{"compound": "gas-phase ion-pair formation e⁻ + SnMe(NH2) → SnMe⁺ + NH2⁻ + e⁻", "method": "CCSD(T)//ωB97X-D3(BJ)", "remark": "not checked against measurements", "thermodynamic threshold energy at 0 K [eV]": 9.31}
{"compound": "gas-phase dissociative ionization e⁻ + TaCl(OMe) → Ta(OMe)⁺ + Cl + 2 e⁻", "method": "CCSD(T)//ωB97X-D3(BJ)", "remark": "not checked against measurements; a ground state's spin is unsure", "thermodynamic threshold energy at 0 K [eV]": 11.94}
{"compound": "gas-phase dissociative electron attachment e⁻ + GeCl3(OPh) → GeCl2(OPh) + Cl⁻", "method": "r²SCAN-D4//ωB97X-D3(BJ)", "remark": "not checked against measurements", "thermodynamic threshold energy at 0 K [eV]": 0.17}
{"compound": "the gas-phase dissociative ionization e⁻ + TeI2 → TeI⁺ + I + 2 e⁻", "method": "B2GP-PLYP-D3(BJ)//ωB97X-D3(BJ)", "remark": "not checked against measurements", "thermodynamic threshold energy at 0 K [eV]": 9.87}
{"compound": "gas-phase dipolar dissociation e⁻ + RuS → Ru⁺ + S⁻ + e⁻", "method": "ωB97M-V//ωB97X-D3(BJ)", "remark": "not checked against measurements; unsure, as CCSD(T) disagrees; includes a large, rough spin-orbit shift; an atom's spin-orbit lowering may be too small", "thermodynamic threshold energy at 0 K [eV]": 8.68}
{"compound": "polar dissociation of an isolated Co(CO)2(NO)(N2) molecule to Co(CO)2(N2)⁺ and NO⁻ by electron impact", "method": "ωB97M-V//ωB97X-D3(BJ)", "remark": "not checked against measurements; far from the other functionals; spin-contaminated", "thermodynamic threshold energy at 0 K [eV]": 8.03}
{"compound": "the gas-phase dissociative ionization e⁻ + NbCl4 → NbCl3⁺ + Cl + 2 e⁻", "method": "B2GP-PLYP-D3(BJ)//ωB97X-D3(BJ)", "remark": "not checked against measurements", "thermodynamic threshold energy at 0 K [eV]": 12.09}
{"compound": "gas-phase dissociative ionization e⁻ + NiMe → Ni + CH3⁺ + 2 e⁻", "method": "CCSD(T)//ωB97X-D3(BJ)", "remark": "not checked against measurements", "thermodynamic threshold energy at 0 K [eV]": 12.41}